DFT results

* non-crystalline InGaZnO4 formed by cooling at 3 kelvin per picosecond, In atom (neighbours O at 2.15, 2.25, 2.26, 2.39 and 2.45 Å; nearest metal Ga at 3.10 Å; 1.84 Å from the defect) with the most spin in its sphere at an O vacancy (charge +1; the missing O was bonded to 3 In; nearest metals In at 1.8 Å, In at 2.3 Å, In at 2.4 Å, Ga at 2.9 Å and Ga at 3.5 Å): r2SCAN (remark: a learned potential made the glass; it may ionize in a larger cell; this form is never the stable one in HSE06) s-orbital spin population in the atom's PAW sphere 0.137 electrons, atomic p spin population (PAW sphere) 0.051 electrons, local d spin magnetization in the PAW sphere 0.003 electrons